Computed values

H atom transfer from adsorbed CH₃N(CH₃)CH₂CHN(CH₂)CH₃ to the Si-terminated NiSi₂(111) surface, leaving CH₃N(CH₃)CH₂CHN(CH₂)CH₂* / harmonic transition-state theory on rev-vdW-DF2 (remark: this method missed its lab check on barriers; the barrier may be too low, as DFT didn't follow the whole path) / log10 k_fwd (s⁻¹) at 200 °C 5.0 / log10 k_fwd (s⁻¹) at 300 °C 6.4 / log10 k_fwd (s⁻¹) at 400 °C 7.4 / log10 of the reverse rate constant in s⁻¹ at 300 °C, per site at unit coverages 3.3